TaCl5 (C2/m)
functional: optB88-vdW//rev-vdW-DF2
remark: not checked against measurements; has imaginary modes
ΔEf: -1.6 eV atom⁻¹
measured: formation enthalpy = -859 kJ/mol (monoclinic, 298 K)

Mo2C (Pbcn)
functional: r2SCAN+rVV10//rev-vdW-DF2
remark: not checked against measurements
ΔEf: -0.1 eV atom⁻¹
measured: formation enthalpy = -52.3 kJ/mol (orthorhombic, 298 K)

V6Si5 (Ibam)
functional: rev-vdW-DF2
ΔEf: -0.5 eV atom⁻¹
measured: formation enthalpy = -542 kJ/mol (298 K, Knudsen effusion mass spectrometry)

TiSi2 (Fddd)
functional: PBEsol on rescaled r2SCAN geometries
ΔEf: -0.7 eV atom⁻¹
measured: formation enthalpy = -42.9 kcal/mol, or -0.62 eV/atom (298 K)

Ti2AlC (P6_3/mmc)
functional: RPBE on r2SCAN geometries
ΔEf (against diamond): -0.7 eV atom⁻¹

MoN (Pnma)
functional: r2SCAN+rVV10 on rescaled r2SCAN geometries
ΔEf: -0.6 eV atom⁻¹
measured: MoN (phase not stated): formation enthalpy = -0.369 eV/atom

MoO2Br2 (Cc)
functional: rev-vdW-DF2
remark: not checked against measurements; has imaginary modes
ΔEf (from solid Mo and O₂ gas and Br₂ gas): -1.5 eV atom⁻¹

Ta2O5 (C2/m)
functional: r2SCAN+rVV10//rev-vdW-DF2
remark: not checked against measurements; has imaginary modes
ΔEf: -3.1 eV atom⁻¹
measured: Ta2O5 (phase not stated): formation enthalpy = -2090.9 kJ/mol (298 K)

Zr4Al3 (P6/mmm)
functional: rev-vdW-DF2
ΔEf: -0.5 eV atom⁻¹

NiF3 (R-3)
functional: r2SCAN+rVV10//rev-vdW-DF2
remark: not checked against measurements; open d shells are described poorly without a U
ΔEf: -2.0 eV atom⁻¹

Hf5Al3 (P6_3/mcm)
functional: rev-vdW-DF2
remark: has imaginary modes
ΔEf: -0.3 eV atom⁻¹

HfC (Fm-3m)
functional: PBEsol on r2SCAN geometries
ΔEf (against diamond): -1.0 eV atom⁻¹